ordered HfSe0.5S0.5Te, nanosheet / DFT-PBE (remark: doubtful: the cell and its end members may not have kept one structure) / mixing energy relative to isostructural HfSeTe and HfSTe sheets: -1.407 meV atom⁻¹
monoclinic IrCoGeSi (space group #4) / DFT-PBE / cell parameter a: 4.638 Å / unit-cell edge length b: 4.780 Å / c: 4.794 Å / theoretical density: 11.00 g/cc / mean nearest-neighbour (NN) spacing: 2.345 Å / cell angle beta (conventional cell): 91.28 deg
(1 1 0)-oriented B1 lithium chloride surface, t_film = 20.0 Å / DFT-PBE / mean nearest-neighbour (NN) spacing: 2.490 Å / film thickness (nucleus to nucleus): 18.27 Å / minimum distance between any two atoms: 2.359 Å
TiVRuC (space group P-3m1), Cl substituting for C (next to 6 Ti), 1 in 8 / DFT-PBEsol / cell parameter a: 2.913 Å / c: 13.01 Å / average nearest-neighbor distance at the 6-coordinate dopant site: 2.238 Å / volume change per atom: 2.323 %
NbSiC2 (space group R3m), (11-20) surface, 6.4 Å film / PET-OMAD-S (machine-learned potential) / γ_surf: 2.0 J m-2
InAlN2 (space group P3m1), neutral In vacancy, 36-atom cell / DFT-PBEsol (remark: doubtful) / largest local magnetic moment (spin contribution): 0.444 μB
(0 1 0)-oriented monoclinic ordered In0.2Ga0.4Al0.4As surface (space group #8), t_film = 8.2 Å / PBE0@PBE / VBM depth below vacuum: 5.9 eV
tetragonal ordered GaSb0.25As0.5P0.25 (space group #111) / SCAN (remark: doubtful: it includes the strain energy of another functional's geometry) / formation enthalpy: -0.3 eV/atom